At the DFT (PBEsol) level, PNO [P32] shows a structural energy difference relative to the I212121 form of 28.34 meV/atom.